Computed values

Task: estimate the r2SCAN result for SnBa2GeO6 (space group #14).
Answer: volume per atom 16 Å^3/atom

Task: estimate the r2SCAN result for Ti3Mn2N3 (space group #139).
Answer: volume per atom 10 Å^3/atom

Task: estimate the r2SCAN result for Sn4Fe8NbTa2Ti (space group #123).
Answer: volume per atom 15 Å^3/atom

Task: estimate the r2SCAN+rVV10 result for BiMo3 (space group #223).
Answer: volume per atom 17 Å^3/atom

Task: estimate the r2SCAN+rVV10 result for GeSbSe4 (space group #12).
Answer: volume per atom 31 Å^3/atom

Task: estimate the r2SCAN+rVV10 result for LaBiSbO6 (space group P-31c).
Answer: volume per atom 15 Å^3/atom

Q: What does r2SCAN give for V2NbC (space group #63)?
A: The volume per atom is 12 Å^3/atom.

Q: What does r2SCAN give for RhRb3O2 (space group #92)?
A: The volume per atom is 25 Å^3/atom.

Task: estimate the r2SCAN result for Be2IrV (space group #225).
Answer: volume per atom 11 Å^3/atom

Q: What does r2SCAN give for TaHf2Ba2TlO9 (space group #164)?
A: The volume per atom is 14 Å^3/atom.

Task: estimate the r2SCAN result for CrMo3C3 (space group #25).
Answer: volume per atom 11 Å^3/atom

Q: What does r2SCAN+rVV10 give for BiNb2O7 (space group Cc)?
A: The volume per atom is 12 Å^3/atom.